Computed values

An O atom (bonded to 2 In, 1 Ga and 1 Zn; 3.10 Å from the defect) at interstitial H (charge -1; as H on metal; nearest metals Zn at 1.7 Å, In at 1.9 Å, Zn at 2.5 Å, Ga at 3.0 Å and In at 3.1 Å) in amorphous In-Ga-Zn oxide (In:Ga:Zn = 3:1:1) was studied in LAK on r2SCAN geometries (remark: such values missed their lab check; a learned potential made the glass; usually not the lowest form at this charge), where its ¹⁷O quadrupole coupling constant (C_Q) equals 2.03 MHz.
Within transition-state theory on r2SCAN+rVV10, the reaction O-[C8H11O2Si]* + Hf(NMe2)4 → O-Hf(NMe2)3* + [C8H11O2Si]NMe2* (Hf(NMe2)4 = tetrakis(dimethylamido)hafnium) at a full inhibitor layer of trimethoxy(phenyl)silane (bound by SiPh(OMe)3 + H* → SiC8H11O2* + CH4O; 2.5 per nm²) on amorphous HfO2 with 6.7 OH per nm² (1.19 nm² cell, gas at 10 Pa) (remark: not checked against measurements; from a constrained structure, not a true saddle; one patch of a glass that a learned potential made; with estimated vibrations) is found to have a log10 of the first-order pre-exponential factor for reaction of the adsorbed species in s⁻¹ at 250 °C of 7.5 and a log10 of the first-order rate constant for reaction of the adsorbed species, in s⁻¹, at 250 °C of -35.2.
CH2CH2I adsorbed on Mo(110) precovered with 2.7 CH2CHCH2 per nm² (1.12 nm² cell) was studied in r2SCAN+rVV10//rev-vdW-DF2 (remark: the same calculation in rev-vdW-DF2 missed its lab check on clean surfaces), where its E_f [CH₄(g)/HI(g)/H₂(g) reference] equals 0.98 eV.
A pair made of substitutional N on the O site and substitutional N on the O site in ZnGaInO₄ (space group No. 10) (Ga and Zn ordered in rows, charge +3, spin 1/2, on the O site with 2 Ga and 2 Zn at a mean 1.99 Å and the O site with 1 Ga and 3 In at a mean 2.15 Å, about Cs symmetry, nucleus: In with 5 O at 2.09 to 2.19 Å, 2.96 Å from the atom with the most spin, mean of 2 alike) was studied in DD-PBE0 on HSE06 geometries (remark: the isotropic part lacks core polarization), where its Fermi contact hyperfine parameter a of ¹¹⁵In equals 6.40 MHz and its anisotropic ¹¹⁵In hyperfine interaction constant b (A∥ = a + 2b) equals 2.17 MHz.
a substrate-free ZrO₂ film with a thickness of 8 cation layers, cut parallel to the (011) plane of the polar Pca21 crystal (polar c axis, 1×2 supercell, 3 F⁻ adsorbed on the positive surface and as many O replaced by F on the negative surface per 76 Å² cell) was studied in PBEsol on r2SCAN+rVV10 geometries (remark: not checked against measurements; it may have no barrier to the lower form; only metastable), where its E_vac at the face with positive polarisation charge referenced to E_vac at the face with negative polarisation charge equals 0.37 eV.
SiClF_ad → SiF_ad + Cl_ad on δ-Ni₂Si (100) (Ni-terminated, axes b < a < c) was studied in r2SCAN+rVV10//rev-vdW-DF2 (remark: not checked against measurements), where its ΔE of reaction with adsorbates at infinite separation equals 0.11 eV.
Within r2SCAN on r2SCAN+rVV10 geometries, intact adsorbed hexafluoroacetylacetone (enol) on distorted form of the adsorbate-free c-TaN(100) surface (surface coverage 0.65 nm⁻²) (remark: the thin slab distorts; the surface is metastable, as it has a lower form) is found to have a work function with the adsorbate present of 3.86 eV.
Within r2SCAN+rVV10, the reaction O-SiH(NMe2)2* → O-SiH2(NMe2)* + MeN=CH2 (β-hydride elimination; following O-H* + SiH(NMe2)3 → O-SiH(NMe2)2* + HNMe2; the grafted Si is bonded to one O of the surface) on amorphous SiO₂ surface bearing 4.1 OH groups per nm² (1.45 nm² surface cell) (remark: not checked against measurements; one patch of a glass that a learned potential made) is found to have an E_act of 3.07 eV and a reverse activation energy from the adsorbed products of 1.49 eV.